HSE06 + SOC run on scheelite lanthanum orthoniobate, valence-band holes finished: Seebeck coefficient at 900 K (doping 1e+18 per cm³) = 862 μV/K, Seebeck coefficient at 900 K (doping 1e+19 per cm³) = 663 μV/K, Seebeck coefficient at 900 K (doping 1e+20 per cm³) = 465 μV/K, Seebeck coefficient at 900 K (doping 1e+21 per cm³) = 266 μV/K
r2SCAN + SOC run on zirconium(IV) selenide in No. 166, valence-band holes (remark: The undoped crystal's own electrons and holes change the coefficient by 10 μV/K or more up to 10¹⁹ per cm³ at 600 K and up to 10¹⁹ at 900 K, and the second set's often at heavier doping and lower temperature too. Those values, of which some even have their sign reversed, hang on the gap, and on giving electrons and holes the same relaxation time. r2SCAN usually makes a gap too narrow. HSE06 gives these bands a gap of 0.71 eV) finished: highest power factor over relaxation time (300 K) = 8.2 ×10¹⁰ W/(m K² s), highest power factor over relaxation time (600 K) = 22 ×10¹⁰ W/(m K² s), highest power factor over relaxation time (900 K) = 37 ×10¹⁰ W/(m K² s)
r2SCAN+rVV10 and r2SCAN run on ordered Sr0.5Ca0.5As in No. 189 (remark: signs depend on the cell's orientation) finished: piezoelectric strain coefficient (d11) = -2.1 pC/N
r2SCAN+rVV10 and r2SCAN run on Ag3InGa2Se6 in I-4 finished: electron Frohlich coupling = 0.242, electron polaron binding = 5.8 meV, electron polaron mass = 0.091 m_e, hole Frohlich coupling = 0.529, hole polaron binding = 13 meV, mean longitudinal polar phonon = 24 meV
r²SCAN run on strontium calcium fluoride SrCa2F6 in No. 139 finished: rms displacement along one axis at 298 K (Sr) = 0.078 Å, rms displacement along one axis at 298 K (Ca) = 0.082 Å, rms displacement along one axis at 298 K (F) = 0.098 Å
r²SCAN run on La6UO12 in R-3, at 300 K finished: frequency below which heat is carried (50%) = 52 cm-1, frequency below which heat is carried (90%) = 114 cm-1
r2SCAN+U and HSE06 run on nickel indium fluoride NiInF6 in No. 2 finished: electronic permittivity = 2.66, ionic permittivity = 3.22, refractive index = 1.63, birefringence = 0.100, reflectance below the gap = 0.057, electronic polarisability = 8.39 Å³ per formula unit
r2SCAN+rVV10 and r2SCAN run on indium aluminum telluride InAlTe3 in No. 9 (remark: signs depend on the cell's orientation) finished: piezoelectric strain coefficient (d31) = 0.8 pC/N, piezoelectric strain coefficient (d32) = 3.8 pC/N, piezoelectric strain coefficient (d33) = -2.0 pC/N, piezoelectric strain coefficient (d35) = 0.3 pC/N
r2SCAN + SOC run on lead telluride PbTe2 in No. 205 (remark: The undoped crystal's own electrons and holes change the coefficient by 10 μV/K or more up to 10¹⁹ per cm³ at 300 K, up to 10¹⁹ at 600 K and up to 10²⁰ at 900 K, and the second set's often at heavier doping and lower temperature too. Those values hang on the gap, and on giving electrons and holes the same relaxation time. r2SCAN can close a real gap. HSE06 gives these bands no gap) finished: undoped carriers of each sign (300 K) = 3.6e+18 per cm³, undoped carriers of each sign (600 K) = 2e+19 per cm³, undoped carriers of each sign (900 K) = 5.1e+19 per cm³
r²SCAN run on La2MgRuO6 in R-3 finished: highest phonon frequency = 711 cm-1, mean phonon frequency = 318 cm-1, Debye temperature of the mean phonon frequency = 610 K, widest phonon gap = 41 cm-1, zero point energy = 59.1 meV/atom, isochoric specific heat at 298 K = 0.401 J/(g K)
r²SCAN run on gadolinium disilicate in No. 14 finished: highest mode slope = 5.0 cm-1/GPa, highest mode Gruneisen parameter = 0.53, least Gruneisen parameter of modes from 50 cm-1 = -0.3, bulk modulus = 109 GPa
r2SCAN+U run on Ni2VO3(PO4) in No. 8 finished: vibrational free energy (50 K) = 82 meV/atom, vibrational free energy (100 K) = 81 meV/atom, vibrational free energy (200 K) = 73 meV/atom, vibrational free energy (298 K) = 58 meV/atom, vibrational free energy (600 K) = -19 meV/atom, vibrational free energy (1000 K) = -175 meV/atom
r²SCAN run on monoclinic Cu2SiS3, T = 300 K finished: median free path (heat carriers) = 130 nm, median speed (heat carriers) = 3.0 km/s, median lifetime (heat carriers) = 37 ps
r2SCAN+U run on MnCr2O4 in Fd-3m finished: rms displacement along one axis at 298 K (Mn) = 0.071 Å, rms displacement along one axis at 298 K (Cr) = 0.057 Å, rms displacement along one axis at 298 K (O) = 0.068 Å
HSE06 + SOC run on AuSbO3 in C2/m, holes finished: Seebeck coefficient at 300 K (doping 1e+18 per cm³) = 490 μV/K, Seebeck coefficient at 300 K (doping 1e+19 per cm³) = 294 μV/K, Seebeck coefficient at 300 K (doping 1e+20 per cm³) = 122 μV/K, Seebeck coefficient at 300 K (doping 1e+21 per cm³) = 33 μV/K
HSE06 + SOC run on rhenium gallium silicide ReGaSi in No. 129 finished: undoped carriers of each sign (300 K) = 1.1e+14 per cm³, undoped carriers of each sign (600 K) = 1.5e+17 per cm³, undoped carriers of each sign (900 K) = 2.3e+18 per cm³